CrZrCN (R3m), (11-20) surface, 4.7 Å film by HSE12s (remark: not the ground state; doubtful: this k-mesh is coarse for a metal) -> electron work function 3.66 eV
BaPdZn2 intermetallic (Cmcm), (001) slab, 15.1 Å film by LDA -> electron work function 3.65 eV